ZrAuZn (P63/mmc) by PBEsol => min. optical phonon freq. at Γ (imag. as negative) 83.23 cm^-1, phonon-limited basal-plane resistivity at 300 K 45.77 micro-ohm cm, phonon contribution to the c-axis resistivity at 300 K 11.72 micro-ohm cm, λ 0.495, electron mean free path at 300 K 5.213 nm
orthorhombic ordered Mg<sub>0.4</sub>Cd<sub>0.4</sub>Hg<sub>0.2</sub>Te (#44) by r2SCAN => min. optical phonon freq. at Γ (imag. as negative) 23.06 cm^-1, mean high-frequency relative permittivity 6.970, mean long-wavelength refractive index 2.640